Calculated properties

Task: estimate the harmonic transition-state theory on rev-vdW-DF2 result for BF3* → BF2* + F* on Pt(111) (remark: this method missed its lab check on barriers).
Answer: log10 of the forward rate constant in s⁻¹ (200 °C) -2.9, log10 of the forward rate constant in s⁻¹ (300 °C) -0.4, log10 of the forward rate constant in s⁻¹ (400 °C) 1.3, log10 of the backward rate constant in s⁻¹ (300 °C, per site at unit coverages) 11.1 and log10 of the reaction probability per collision from the gas (300 °C) -13.4

Task: estimate the PBEsol result for the band of the symmetric Zn-O stretch of O bonded to Al and two Zn (one mode per cell) at the reacting site after the step AlMe2* → AlMe* + Me* (earlier: AlMe3 monomer dissociates at its bond to Me) on bare amorphous InGaZnO4 (1.2 nm² cell) (remark: not checked against measurements; one small patch, and a learned potential made the glass; the product may have lower forms; less sure, as it couples to atoms that were held).
Answer: infrared intensity (per cell, field normal to the surface) 4.9 km/mol

Task: estimate the PBE0-D3(BJ)/SMD//B3LYP-D4 result for F⁻-induced Si–Si bond scission in the silicon model cluster Si(SiH3)F2–SiH3 in water (without additional explicit water molecules, etchant 1 mol L⁻¹, associative route) (remark: this method missed its lab check; the change with temperature is unreliable; rough, as its top isn't a saddle; with so few waters the barrier may be far off).
Answer: log10 of the Eyring rate per bond in s⁻¹ (80 °C, 1 mol/L of etchant) 2.0

Q: What does r²SCAN give for the complex formed by a substitutional bismuth atom and a substitutional antimony atom in Si (net magnetization 1 μB (q = +1), 0 μB (q = 0)) (remark: it has rearranged away from the named sites; the pair isn't bound at some charges; from an extrapolated curve; such values missed their lab check)?
A: The relaxation energy (charge 0, from the geometry of charge +1) is 0.10 eV.

Task: estimate the r2SCAN+rVV10 result for one H2 molecule on free-standing monolayer 1H-MoS2 with a vacancy of one Mo and all its six S neighbours (at the transition state for passing through) (remark: the gas bonds to the opening on its way, and may stay there; the molecule splits and forms again on the way; the molecule can also react with the sheet).
Answer: theoretical gap between the filled and empty levels at Γ (in a periodic sheet of 74 atoms) 0.26 eV

Q: What does G0W0@ωB97X-D3(BJ)//ωB97X-D3(BJ) give for gaseous Ni(CO)2(SMe2) (name: dicarbonyl(dimethyl sulfide)nickel) (remark: not checked against measurements)?
A: The binding energy of occupied level 19 (counted from the highest, with levels of like energy grouped) is 23.4 eV, the binding energy of occupied level 20 (counted from the highest, with levels of like energy grouped) is 25.7 eV and the binding energy of occupied level 21 (counted from the highest, with levels of like energy grouped) is 34.1 eV.

Q: What does r²SCAN give for an O atom (bonded to 3 In and 1 Ga at 1.85 to 2.26 Å) in amorphous indium-gallium oxide (3:1 In:Ga) (defect-free quenched configuration #8) (remark: such values missed their lab check; a learned potential made the glass)?
A: The quadrupole coupling C_Q of ¹⁷O is -2.98 MHz and the field-gradient asymmetry η is 0.47.

Q: What does r²SCAN give for one impact of a neutral 50 eV Ar atom on HfO2(-111) (monoclinic, fluorinated, 18.3 F/nm²) (0° incidence (along the normal), aimed 0.1 Å from the top Hf atom, passing an F 1.8 Å above the top at 0.54 Å and an Hf at the top at 0.10 Å, slab temperature 0 K, at the time the force on the projectile peaks) (remark: not checked against measurements; one trajectory, not a mean)?
A: The potential energy (relative to the slab at rest and the projectile far away) is 16.76 eV.

Task: estimate the PBEsol on HSE06 geometries result for a ruthenium substitutional on aluminum in AlN (charge -2, spin 3/2, about C3v symmetry, nucleus: Al with 4 N at 1.82 to 1.91 Å, 3.27 Å from the atom with the most spin, mean of 3 alike).
Answer: quadrupole coupling eQVzz/h of ²⁷Al -5.33 MHz and net spin on the atom (in its Voronoi cell) 0.012 electrons

Task: estimate the HSE06 on r2SCAN geometries result for a Ga atom (bonded to 4 O; 3.11 Å from the defect) at an O vacancy holding one H (charge -1; as H on metal; the missing O was bonded to 3 In; nearest metals In at 2.1 Å, In at 2.6 Å, In at 2.6 Å, Ga at 2.6 Å and Ga at 3.1 Å) in amorphous phase of In-Ga-Zn-O with 2:1:3 cation stoichiometry (remark: such values missed their lab check; a learned potential made the glass; the structure isn't a minimum in HSE06; it may ionize in a larger cell; metals trap two of the electrons, and in HSE06 such forms are almost never as stable as charge +1; the sign means little, as η is near 1).
Answer: quadrupole coupling C_Q of ⁷¹Ga 20.6 MHz

Q: What does PBEsol on r2SCAN geometries give for Zr on Nb's site in Nb2N (space group P-31m) (remark: not checked against measurements)?
A: The solution energy (against bulk Zr and bulk Nb) is -0.53 eV.

Task: estimate the DD-PBE0 on HSE06 geometries result for the complex formed by a silicon substitutional on gallium and a gallium vacancy defect in GaAs (charge 0, spin 1, about C1 symmetry, nucleus: Ga with 4 As at 2.45 to 2.47 Å, 2.45 Å from the atom with the most spin) (remark: the ground state is unsure; the isotropic part lacks core polarization).
Answer: isotropic ⁶⁹Ga hyperfine coupling a -22.2 MHz and axial ⁶⁹Ga hyperfine coupling b (A∥ = a + 2b) 2.35 MHz